Simulation summary

DFT-HSE06 gives the monoclinic HfY<sub>5</sub>P<sub>6</sub> (010) surface (C2/m) (5.9 Å thick layer) a calculated band gap of 0.00 eV. DFT-PBEsol gives In substituting for Al (site 2 of 4) in NiCu5Al4 (P3m1) (8.33% In) (remark: doubtful) a net spin moment of the cell of 0.753 μB. DFT-r2SCAN gives a neutral H interstitial in orthorhombic HfSc<sub>2</sub>S<sub>4</sub> (Cmmm) (28-atom host supercell, chemical potentials taken from the elemental phases) a formation energy of 0.75 eV. vdW-DF3-opt2 predicts that the orthorhombic Cd<sub>2</sub>MgO<sub>3</sub> (100) surface (Cmc2<sub>1</sub>) (15.8 Å thick layer) has an electron affinity of 5.11 eV.